{"formula": "c-indium sesquioxide", "case": "oxygen interstitial neighboring indium-site molybdenum (O(i)–Mo(In)), charge +1, on the In site with 6 O at 2.13 to 2.23 Å, atom: Mo with 7 O at 1.80 to 2.41 Å, part of the defect", "xc": "PBEsol ΔSCF on r²SCAN geometries", "remark": "such values missed their lab check, which had only other elements; less sure, as charge may have moved towards the hole", "Mo 3d XPS chemical shift vs. Mo on the In site (q = +3) [eV]": -0.76}
{"formula": "2H-molybdenum(IV) sulfide", "case": "sulfur-site selenium neighboring molybdenum-site rhenium (SeS–ReMo), 2H polytype, at the measured lattice, charge +1, atom: Mo with 5 S at 2.40 Å and 1 Se at 2.52 Å, 2.5 Å from the defect", "xc": "r²SCAN ΔSCF", "remark": "such values missed their lab check, which had only other elements", "Mo 3d core-level shift relative to the perfect crystal [eV]": 0.40, "initial-state contribution to the Mo 3d core-level shift relative to the perfect crystal [eV]": 0.41, "final-state term of the Mo 3d CLS (referenced to the defect-free bulk) [eV]": -0.01}